{"compound": "Al atom on the Ge dangling-bond site, back-bonded to two Ge and one O, near the GeO2/Ge(001) interface", "system": "distance from interface 1 into the Ge: 0.8 Å", "method": "HSE06 hybrid DFT", "remark": "one site in one model", "net spin magnetic moment in charge state 0 [μ_B]": 0.00, "closest-neighbor bond length of the Al atom, to O, charge state 0 [Å]": 1.698, "IAO partial charge on Al (charge state 0) [e]": 0.86}
{"compound": "P atom on the Si dangling-bond site, back-bonded to two Si and one O, near the HfSiO4/Si(001) interface", "system": "depth 0.7 Å in the Si, upper (001) face against HfSiO4, interface 1", "method": "HSE06 hybrid DFT", "remark": "one site in one model", "net spin magnetic moment in charge state 0 [μ_B]": 0.00, "closest-neighbor bond length of the P atom, to O, charge state 0 [Å]": 1.663, "IAO partial charge on P (charge state 0) [e]": 0.30}
{"compound": "oxygen vacancy with incorporated nitrogen near the interface between amorphous Al2O3 and the amorphous InGaZnO4 beneath it", "system": "6.6 Å into the a-InGaZnO4 from interface 2", "method": "HSE06 hybrid DFT", "remark": "one site in one model; its depth differs with its charge", "net spin magnetic moment in charge state +2 [μ_B]": 1, "closest-neighbor bond length of the N atom, to O, charge state +2 [Å]": 1.342, "IAO partial charge on N (charge state +2) [e]": -0.36, "Hirshfeld spin on the main spin-bearing atom, N, q = +2 [μ_B]": 0.60}
{"compound": "S-for-N substitution at an N dangling-bond site back-bonded to two Si, near the Si2N2O/Si(001) interface", "system": "0.4 Å into the a-Si2N2O from interface 1", "method": "HSE06 hybrid DFT", "remark": "one site in one model; its depth differs with its charge", "net spin magnetic moment in charge state +1 [μ_B]": 1, "closest-neighbor bond length of the S atom, to Si, charge state +1 [Å]": 2.025, "IAO partial charge on S (charge state +1) [e]": -0.25, "Hirshfeld spin on the main spin-bearing atom, S, q = +1 [μ_B]": 0.59}
{"compound": "O-site C with added F close to the a-SiO2/a-InGaZnO4 interface", "system": "1.7 Å into the a-InGaZnO4 from interface 1", "method": "HSE06 hybrid DFT", "remark": "one site in one model; the passivant doesn't stay bonded at the defect", "net spin magnetic moment in charge state 0 [μ_B]": 1, "Hirshfeld spin on the main spin-bearing atom, C, q = 0 [μ_B]": 0.62}
{"compound": "O vacancy near the monoclinic-ZrO2(001)/amorphous-SiO2 interface", "system": "distance to interface 2 = 1.9 Å, in a-SiO2, Si coordination number 2", "method": "HSE06 hybrid DFT", "remark": "one site in one model", "net spin magnetic moment in charge state +1 [μ_B]": 1, "d(Si–Si), shortest across the vacancy in the +1 charge state [Å]": 2.83, "Hirshfeld spin on the main spin-bearing atom, Si, q = +1 [μ_B]": 0.35}
{"compound": "F-decorated V_N near the interface between Al2O3 and GaN(0001)", "system": "distance from interface 2 6.2 Å, within GaN, (000-1) N-face in contact with Al2O3", "method": "HSE06 hybrid DFT", "remark": "one site in one model", "net spin magnetic moment in charge state +2 [μ_B]": 0.00, "closest-neighbor bond length of the F atom, to Ga, charge state +2 [Å]": 2.190, "IAO partial charge on F (charge state +2) [e]": -0.44}
{"compound": "O vacancy with Mg in place of Hf beside it near the interface of monoclinic HfO2(001) on amorphous SiO2", "system": "at a depth of 0.2 Å in monoclinic HfO2 from interface 1", "method": "HSE06 hybrid DFT", "remark": "one site in one model", "net spin magnetic moment in charge state +1 [μ_B]": 1, "Hirshfeld spin on the main spin-bearing atom, O, q = +1 [μ_B]": 0.82}